Computed values

Formula  Space group  Case  Method  Result
Sr$_4$AuZn$_3$  Pmm2, no. 25  (001) biaxial strain, ε = -2%  vdW-DF-C09  DOS within ~0.2 eV of E$_F$ 0.711 states/eV per atom; mean in-plane stress (negative in compression) -1.185 GPa
MnZn  P4/mmm, no. 123  same cell size and shape as MnAl  HSE06  DOS within ~0.2 eV of E$_F$ 0.338 states/eV per atom; spin polarization around the Fermi energy -28.78 %; single-crystal elastic constant C11 142.1 GPa; single-crystal elastic constant C12 4.07 GPa; single-crystal elastic constant C13 82.77 GPa; single-crystal elastic constant C33 91.25 GPa
BaYPt$_4$  F$\bar{4}$3m, no. 216  -  LDA (VWN)  DOS within ~0.2 eV of E$_F$ 0.726 states/eV per atom
La$_4$NiPt$_3$Sn$_2$  Cm, no. 8  -  PBEsol  DOS within ~0.2 eV of E$_F$ 0.683 states/eV per atom